rev-vdW-DF2 predicts that SeO2 (selenium dioxide) (P212121) (at 2 GPa) has a computed smallest direct gap of 3.186 eV. HSE06+D3 predicts that HP1-silicon disulfide has a computed smallest direct gap of 4.528 eV and a harmonic average of the effective mass of holes over crystal directions of 1.563 m0. HSE06+D3(BJ) gives Mg4S2SeTe (P3m1) a computed smallest direct gap of 2.298 eV. r²SCAN+rVV10 gives PbSrSbBr (R3m) a computed smallest direct gap of 1.394 eV.